At the DFT-LDA level, anti-ReO3-type Na3N shows a density of states within about 0.2 eV of the Fermi level of 0.661 states/eV per atom and a mean Fermi velocity of 1.297 10⁵ m/s.
At the DFT (PBEsol) level, Cd7S6Se (No. 160) shows a lowest optical phonon at the zone centre (negative if imaginary) of 21.31 cm⁻¹.
At the DFT (PBEsol) level, RuSi2Al6 (No. 189) shows a formation energy of -0.21 eV per atom.
At the r2SCAN meta-GGA level, inverse perovskite Sr3SnO (+0.8% uniaxial strain along [001]) shows an energy relative to the unstrained cell of 0.469 meV/atom and a uniaxial stress, positive in tension of 0.671 GPa.
According to PET-OMat-S (machine-learned potential), EuOH (No. 166) (-3% biaxial strain in the (0001) plane) has an energy relative to the unstrained cell of 16.42 meV/atom and a mean in-plane stress, positive in tension of -6.628 GPa.
According to r2SCAN meta-GGA, CaOBr (No. 12) (remark: doubtful: two programs disagree under PBEsol) has a density of 3.358 g/cm³, a lattice constant c of 9.802 Å and a β of the conventional cell of 95.37 °.
According to HSE06 hybrid DFT, RbIrS2 (No. 166) has a density of 6.779 g/cm³, a mean distance to the nearest neighbour of 2.613 Å, a lattice constant a of 3.714 Å, a lattice constant c of 21.03 Å and a mean distance from the Rb site to its 6 nearest neighbours of 3.224 Å.
According to DFT (PBEsol), ScHfZr3 (No. 8) (+0.8% biaxial strain in the (001) plane) has a lowest optical phonon at the zone centre (negative if imaginary) of 92.03 cm⁻¹.
According to HSE06 hybrid DFT, WZr2S3Se3 (P3m1) has a computed band gap of 0.00 eV.
According to SevenNet-l3i5 (machine-learned potential), YNiSi (No. 187) (remark: doubtful: it relaxed to a cell whose proportions differ from the given one's by over 8%; without LO-TO splitting) has a highest zone-center phonon of 341 cm⁻¹.
According to HSE06 hybrid DFT, Ta3W2V (No. 123) has a lowest optical phonon at the zone centre (negative if imaginary) of 53.87 cm⁻¹.
At the DFT (PBEsol) level, Cs2HgGeSe4 (No. 121) shows an elastic constant C33 of 72.84 GPa, an elastic constant C44 of 5.51 GPa, a highest zone-centre vibration of the computed cell of 263.1 cm⁻¹, a Poisson's ratio (Hill average) of 0.316, a longitudinal speed of sound in a polycrystal of 2.405 km/s and a transverse speed of sound in a polycrystal of 1.249 km/s.
According to DFT (PBEsol), Au3NbSe4 (No. 215) has a hole mass (harmonic mean over directions) of 0.400 m_e, a shear modulus (Hill average) of 18.67 GPa, a Young's modulus (Hill average) of 47.80 GPa, an elastic constant C11 of 72.61 GPa and an elastic constant C12 of 17.98 GPa.
At the DFT (PBEsol) level, CdZn3GeO6 (No. 160) (remark: doubtful: the cell is unstable against strain in DFT) shows an elastic constant C11 of 127.1 GPa, an elastic constant C12 of 180.6 GPa, an elastic constant C13 of 115.0 GPa, an elastic constant C33 of 246.7 GPa and an elastic constant C44 of 27.57 GPa.
At the DFT (PBEsol) level, Mg4Pb2Se5S (C2/m) shows a formation energy of -1.01 eV per atom.
According to PET-OMAD-S (machine-learned potential), CaPt3B (No. 99) has a bulk modulus of 169 GPa.
At the revM06 level, Cs2N3I (No. 127) shows a computed band gap of 6.57 eV.
According to DFT (PBEsol), ZrNbAlC (No. 186) has a bulk modulus of 159 GPa.
At the r2SCAN meta-GGA level, CdZnS2 (P63mc) shows a lattice constant a of 3.967 Å, a lattice constant c of 13.14 Å, a density of 4.486 g/cm³, a mean distance to the nearest neighbour of 2.385 Å and a shortest distance from Cd to another atom of 2.504 Å.
According to r2SCAN+rVV10, Ti3S5Te (No. 157) (remark: without LO-TO splitting) has a highest zone-center phonon of 371 cm⁻¹.
At the HSEsol level, PdSi2 (No. 140) shows a volume of 14.4 Å³ per atom.
According to r2SCAN meta-GGA, Sc6Ir3Cu2Ag (No. 71) has a computed band gap of 0.00 eV.
At the vdW-DF2 level, GaIn4As3Bi2 (R3m) shows a volume of 35.7 Å³ per atom.
At the DFT (PBEsol) level, Y5Te (P4/mmm) shows a shear modulus (Hill average) of 25.61 GPa, a Young's modulus (Hill average) of 65.15 GPa, an elastic constant C11 of 91.52 GPa, an elastic constant C12 of 26.74 GPa, an elastic constant C13 of 38.82 GPa and an elastic constant C33 of 50.26 GPa.
According to r2SCAN meta-GGA, Y3In3ZrTe8 (No. 166) has a volume of 34.9 Å³ per atom.
At the DFT (PBEsol) level, Nb4Ti3Mo2 (No. 164) (remark: without LO-TO splitting) shows a highest zone-center phonon of 241 cm⁻¹.
According to HISS+SOC, K2CdPbO4 (No. 10) has a computed smallest direct gap of 3.336 eV, a hole mass (harmonic mean over directions) of 1.469 m_e, a shear modulus (Hill average) of 45.44 GPa, a Young's modulus (Hill average) of 117.1 GPa, a Poisson's ratio (Hill average) of 0.289 and a longitudinal speed of sound in a polycrystal of 4.900 km/s.
According to optPBE-vdW, PbCd5Te6 (No. 146) has a hole mass (harmonic mean over directions) of 0.735 m_e.
At the DFT (PBEsol) level, Ni2AuAl (No. 123) shows a mean Fermi velocity of 2.525 10⁵ m/s, a shear modulus (Hill average) of 89.68 GPa, a Young's modulus (Hill average) of 233.0 GPa, an elastic constant C11 of 282.0 GPa, an elastic constant C12 of 130.5 GPa and an elastic constant C13 of 162.2 GPa.
According to optB88-vdW, La4Zn4Ge2InSn (No. 44) (remark: doubtful: it includes the strain energy of another functional's geometry) has an energy of mixing from La2Zn2GeSn and La2Zn2GeIn in the P-6m2 structure of 3.138 meV/atom.
At the DFT (PBEsol) level, CuSnAs2 (No. 122) shows an elastic constant C33 of 85.49 GPa, an elastic constant C44 of 19.73 GPa and a Poisson's ratio (Hill average) of 0.410.
According to PET-OMAD-S (machine-learned potential), CsCl-type RuSi (No. 221) (+3.38% shear strain between [110] and [001]) has a lowest optical phonon at the zone centre (negative if imaginary) of 200.2 cm⁻¹.